First-principles data

Ti4IrAu (space group P4/mmm), (101) surface, 11.6 Å film | r2SCAN | average nearest-neighbor distance: 2.683 Å | slab thickness between the outermost nuclei: 10.65 Å | minimum interatomic distance: 2.472 Å